First-principles data

## β-Si3N4 [P63/m], Sb on N's site, on the N site with 3 Si neighbours at a mean 1.74 Å, net spin 1 μB at charge +3 and 0 μB at charge +2, in a metastable form at charge +2
DD-r²SCAN results
remark: it has rearranged away from the named sites
ΔQ in the one-dimensional configuration coordinate diagram (+3/+2): 2.00 amu^½ Å
maximum ionic displacement between the +3 and +2 charge states: 0.15 Å

## alpha-quartz O2Si, Au in an interstitial position, spin magnetic moments of 1 and 0 μB in charge states 0 and -1, respectively, metastable in charge state -1
DFT-HSE06 results
remark: one charge is never the lowest (negative U)
ΔQ in the one-dimensional configuration coordinate diagram (0/-1): 2.80 amu^½ Å
maximum ionic displacement between the 0 and -1 charge states: 0.25 Å